First-principles data

Calculations on a Zn atom (bonded to 4 O at 1.92 to 2.14 Å) in amorphous Ga-Zn oxide (Ga:Zn = 1:1) (defect-free, quenched sample 4) with HSE06 on r2SCAN geometries (remark: such values missed their lab check; a learned potential made the glass) yield a ⁶⁷Zn quadrupole coupling C_Q (eQV_zz/h) of 31.4 MHz.
With HSE06, we obtain for Mg on Si's site next to Si on C's site in 4H-SiC (space group P63mc) (in its lowest form at each charge) (remark: not checked against measurements) a change in charged-state formation energy at E_F = VBM, q = +3, hydrostatic ΔV/V = -1.5% of 227 meV, a change in charged-state formation energy at E_F = VBM, q = +3, hydrostatic ΔV/V = +1.5% of -229 meV, an E_form(ε_biax = -2%) − E_form(ε_biax = 0), (001) plane, q = +3, E_F = E_V of 670 meV, an E_form(ε_biax = +2%) − E_form(ε_biax = 0), (001) plane, q = +3, E_F = E_V of -272 meV, a formation energy at -1% strain under [100] uniaxial stress relative to the unstrained crystal, charge state +3, energetically most favourable orientation, Fermi level at the valence band maximum of 209 meV and a formation energy at +1% strain under [100] uniaxial stress relative to the unstrained crystal, charge state +3, energetically most favourable orientation, Fermi level at the valence band maximum of -116 meV.
With PBEsol, we obtain for Cl randomly substituted for Zr in Al3Zr (zirconium trialuminide) (space group I4/mmm, tetragonal) (D0_23 structure, 5.8 defects per 100 lattice sites, i.e. 23% of the Zr sublattice) (remark: many defects may have changed form on relaxing) a typical nearest-neighbour Cl–Cl separation of 3.14 angstrom, a typical shortest Cl–Zr distance for each Cl atom of 4.08 angstrom, a typical shortest Cl–Al distance for each Cl atom of 2.41 angstrom, a typical nearest-neighbour Zr–Zr separation of 3.99 angstrom, a typical shortest Zr–Al distance for each Zr atom of 2.82 angstrom and a typical nearest-neighbour Al–Al separation of 2.77 angstrom.
With r2SCAN+rVV10, we obtain for a parallel bilayer of GaSe-type AlSe on HfSe2 in AbC BccB stacking (sites lettered from the bottom, anions in capitals, strained to a common lattice) (remark: not checked against measurements) an absolute Γ-point VBM position (referenced to the vacuum above) of -5.864 eV, a contribution of layer 1 from the bottom to the valence band maximum of 100 %, a contribution of layer 2 from the bottom to the valence band maximum of 0.00 %, an energy of the conduction band bottom at M with the top-side vacuum level set to zero of -4.949 eV, a layer-resolved CBM weight (layer 1, numbered bottom to top) of 100 % and a layer-resolved CBM weight (layer 2, numbered bottom to top) of 0.00 %.
With r2SCAN+rVV10//rev-vdW-DF2, we obtain for the reaction AlH3(N(CH3)3)* → AlH2(N(CH3)3)* + H* on Al-terminated Al3Ti(110) precovered with 7.1 Br per nm² (1.4 nm² surface supercell) (remark: the same calculation in rev-vdW-DF2 missed its lab check on clean surfaces' barriers; the surface itself rearranges; an adsorbed state may be short-lived; the layer has a lower arrangement that the search missed; the layer rearranges into a higher form than its reference, and a lower one may exist; the search may have missed a lower arrangement of the layer; may include a further rebuilding of the surface) a reaction barrier measured from the adsorbed reactant of 0.35 eV.
Calculations on the aqueous cleavage of the Si-O bond of Si(OH)3-OGe(OH)3 (a cluster model of SiGe's oxide) by HF with H3PO4 (extra explicit H2O: 3, etchant: 1 mol/L, preassociated, mechanism: associative, path: alternative to lowest found) with LC-ωPBE-D3(BJ)/SMD//B3LYP-D4 (remark: this method missed its lab check) yield a Δ‡G at 25 °C (greatest increase from the reactants or any preceding local minimum) of 64.4 kJ mol⁻¹.
Calculations on Mn in place of Ti paired with a vacancy of O at the head-to-tail 90° domain wall on (101) in tetragonal PbTiO3 (charge 0, defect coordinates (0.5, 0.5, 0.5) and (0.5, 0.5, 1) referred to the non-polar parent unit cell, 1 defect / 89 Å² of wall) with r2SCAN+rVV10 (remark: not checked against measurements; a lower bound) yield an overall migration barrier of the domain wall past the defect in the easier direction of 0.111 eV, an overall activation energy for the domain wall to cross the defect, harder direction of 0.841 eV and a total barrier to moving the same area of domain wall with no defect present of 0.043 eV.
Calculations on the gas-phase dissociative ionization e⁻ + LaH(OEt)2 → LaH(OEt) + OEt⁺ (rearranged) + 2 e⁻ with PBE0-D3(BJ)//ωB97X-D3(BJ) (remark: not checked against measurements) yield a reaction threshold energy from thermochemistry at 0 K of 10.95 eV.
Calculations on a scandium-on-zirconium substitution complexed with a nitrogen-on-oxygen substitution in m-zirconium(IV) oxide (charge +4, at a 3-fold site of O, C1 symmetry, local vibrational mode: the highest of 2) with PBEsol at r2SCAN's lattice (remark: its lab check passed, but had no case like this; the structure may be metastable in r2SCAN) yield an ω_harm (72-site cell, 1 k-point) of 969 cm^-1.
With PBEsol on HSE06 geometries, we obtain for an iridium-on-silicon substitution in beta-trisilicon tetranitride (space group P6_3/m, hexagonal) (charge 0, spin 1/2, about Cs symmetry, nucleus: Ir with 5 N at 1.86 to 2.49 Å, part of the defect and with the most spin) an atomic spin population (Voronoi partitioning) of 0.506 electrons.
Calculations on the band of the C-C stretch of CH bonded to two C (mixed with the bend of CH bonded to two C; the highest in wavenumber of 3 such; 2 modes per cell) at the reacting site after the step O-H* + SiPh(OMe)3 → O-SiPh(OMe)2* + MeOH on hydroxylated α-Al2O3(0001), with 15.3 bridging OH per nm² (1.4 nm² cell) with rev-vdW-DF2 (remark: the product may have lower forms) yield a d_avg of the bonds involved in the stretching mode of 1.400 angstrom.
With r2SCAN, we obtain for fcc Cu symmetric tilt Σ5 (310)/[001] GB with S solute (most stable interstitial site that displaces no host atom, one solute atom per 0.81 nm²) (remark: this method missed its lab check) a ΔE_seg (bulk Cu substitutional reference, negative = exothermic segregation) of -0.65 eV.
With r2SCAN+rVV10, we obtain for hexafluorobutadiene adsorbed on bare In0.5Ga0.5As(110) (0.69 intact molecules per nm²) (remark: the alloy is an ordered stand-in) a Bader net charge on the adsorbed molecule or its fragments of -0.93 e and a ΔE_vac on adsorption of 0.41 eV.
Calculations on the band of the bend of OH bonded to Si (the higher in wavenumber of 2 such; one mode per cell) at the reacting site after the step Mg-O-H* + Hf(NMe2)4 → Mg-O-Hf(NMe2)3* + HNMe2 (earlier: MgCp2 binds at O-H and loses Cp as CpH, then H2O replaces the grafted group's Cp with OH, releasing CpH) on Q³ α-cristobalite SiO2(101) surface (4.9 SiOH nm⁻²) (1.6 nm² supercell) with r2SCAN+rVV10 (remark: not checked against measurements; the product may have lower forms) yield an absolute IR intensity A per cell (E-field perpendicular to the surface) of 26 km/mol.
With HSE06, we obtain for a zirconium-on-hafnium substitution complexed with a titanium-on-hafnium substitution in m-hafnium(IV) oxide (charge -2, spin 1, about C1 symmetry, nucleus: O with 1 Zr at 1.96 Å, 1 Hf at 2.05 Å and 1 Ti at 2.14 Å, 2.14 Å from the atom with the most spin) a ¹⁷O principal hyperfine coupling constant (smallest in magnitude) of 3.10 MHz, a ¹⁷O HFC principal value A_ii (second largest in magnitude) of 3.54 MHz, a largest-magnitude principal value of the ¹⁷O hyperfine tensor of 4.09 MHz and a core contribution to the ¹⁷O Fermi contact term of -0.19 MHz.
Calculations on the reaction SiH3Cl* → SiH3* + Cl* on Si-terminated NbSi2(10-12) precovered with 9.1 Cl per nm² (1.53 nm² surface supercell) with r2SCAN+rVV10//rev-vdW-DF2 (remark: the same calculation in rev-vdW-DF2 missed its lab check on clean surfaces' barriers; the layer has a lower arrangement that the search missed; the barrier may be too high, as the path starts above the reactants' lowest state; the surface itself rearranges; counts from the reactant's rearranged layer; the top may be too high, as its layer is in a higher form than the reactant's; the search may have missed a lower arrangement of the layer; may include a further rebuilding of the surface; it binds differently on the clean surface) yield a TS energy shift, covered minus clean surface, gas-referenced of 3.41 eV.